Calculated properties

| crystal | symmetry | system | method | result |
|---|---|---|---|---|
| rhombohedral La<sub>3</sub>SnO<sub>6</sub> | No. 148 | electrons in the conduction band | r2SCAN + spin-orbit coupling | Seebeck coefficient at 600 K (doping 1e+18 per cm³) -726 μV/K; Seebeck coefficient at 600 K (doping 1e+19 per cm³) -528 μV/K; Seebeck coefficient at 600 K (doping 1e+20 per cm³) -328 μV/K; Seebeck coefficient at 600 K (doping 1e+21 per cm³) -117 μV/K |
| monoclinic Ba<sub>3</sub>Mn<sub>2</sub>V<sub>4</sub>O<sub>14</sub>F<sub>2</sub> | No. 12 | - | r2SCAN+U | rms displacement at 298 K (Ba, a) 0.109 Å; rms displacement at 298 K (Ba, b) 0.100 Å; rms displacement at 298 K (Ba, c) 0.086 Å; rms displacement at 298 K (Mn, a) 0.096 Å; rms displacement at 298 K (Mn, b) 0.080 Å; rms displacement at 298 K (Mn, c) 0.095 Å |
| orthorhombic BaP<sub>4</sub>Te<sub>2</sub> | No. 62 | electrons in the conduction band | HSE06 + spin-orbit coupling | highest power factor over relaxation time (300 K) 5.4 ×10¹⁰ W/(m K² s); highest power factor over relaxation time (600 K) 14 ×10¹⁰ W/(m K² s); highest power factor over relaxation time (900 K) 22 ×10¹⁰ W/(m K² s) |
| tetragonal Ag<sub>2</sub>HgGeS<sub>4</sub> | No. 121 | - | r²SCAN | nearest neighbours (Ge–S) 2.24 Å; nearest neighbours (Ag–S) 2.54 Å; nearest neighbours (Hg–S) 2.59 Å |